Calculated properties

[r2SCAN meta-GGA] RbLaGe(CN2)4 in I-4: minimum C–N interatomic distance = 1.18 Å, minimum Ge–N interatomic distance = 1.83 Å, minimum La–N interatomic distance = 2.54 Å, minimum Rb–N interatomic distance = 3.28 Å
[r²SCAN+rVV10] C3H9HgI3S in P21/c: minimum C–H interatomic distance = 1.09 Å, minimum C–S interatomic distance = 1.79 Å, minimum Hg–I interatomic distance = 2.73 Å
[r²SCAN+rVV10] oxovanadium(V) phosphate in C2/m: minimum P–O interatomic distance = 1.53 Å, minimum V–O interatomic distance = 1.55 Å
[r2SCAN meta-GGA] Eu3Ga5 in Cmcm: shortest Ga–Ga distance = 2.65 Å, minimum Eu–Ga interatomic distance = 3.14 Å
[r2SCAN meta-GGA] PbCu(HF2)F4 in P-1: minimum H–F interatomic distance = 1.15 Å, minimum Cu–F interatomic distance = 1.76 Å, minimum Pb–F interatomic distance = 2.48 Å
[r2SCAN meta-GGA] BaSr2Ag2 in P4/mbm: shortest Ag–Ag distance = 2.85 Å, minimum Sr–Ag interatomic distance = 3.45 Å, minimum Ba–Ag interatomic distance = 3.46 Å
[r2SCAN meta-GGA] NaEuGa4 in P-6m2: shortest Ga–Ga distance = 2.62 Å, minimum Na–Ga interatomic distance = 2.95 Å, minimum Eu–Ga interatomic distance = 3.05 Å
[r²SCAN+rVV10] C18H8F16I2N4 in P-1: minimum C–H interatomic distance = 1.08 Å, shortest N–N distance = 1.25 Å, minimum C–N interatomic distance = 1.33 Å, minimum C–F interatomic distance = 1.34 Å, shortest C–C distance = 1.38 Å, minimum C–I interatomic distance = 2.19 Å
[r²SCAN+rVV10] La3N2 in R-3m: minimum La–N interatomic distance = 2.48 Å
[r2SCAN meta-GGA] SrPt4As6 in C2/c: shortest As–As distance = 2.42 Å, minimum Pt–As interatomic distance = 2.45 Å, minimum Sr–Pt interatomic distance = 2.95 Å
[r2SCAN meta-GGA] LaCu4As3 in P4/mmm: minimum Cu–As interatomic distance = 2.43 Å, minimum La–As interatomic distance = 3.22 Å
[r²SCAN+U] Li4Mn3Fe3Sb2O16 in P1: minimum Li–O interatomic distance = 1.81 Å, minimum Mn–O interatomic distance = 1.88 Å, minimum Fe–O interatomic distance = 1.97 Å, minimum Sb–O interatomic distance = 1.97 Å
[r2SCAN meta-GGA] Ag4O2N2S in Pna21: minimum O–S interatomic distance = 1.47 Å, minimum N–S interatomic distance = 1.58 Å, minimum Ag–N interatomic distance = 2.11 Å, minimum Ag–O interatomic distance = 2.15 Å
[r2SCAN meta-GGA] SrMg4Ir in Pmma: minimum Mg–Ir interatomic distance = 2.64 Å, minimum Sr–Ir interatomic distance = 3.13 Å
[r2SCAN meta-GGA] V12Ga3Sn in Pmmm: shortest V–V distance = 2.33 Å, minimum V–Ga interatomic distance = 2.65 Å, minimum V–Sn interatomic distance = 2.73 Å
[r2SCAN meta-GGA] Sc2Au3Zn5 in Cmc21: shortest Zn–Zn distance = 2.49 Å, minimum Au–Zn interatomic distance = 2.53 Å, minimum Sc–Au interatomic distance = 2.84 Å, minimum Sc–Zn interatomic distance = 2.85 Å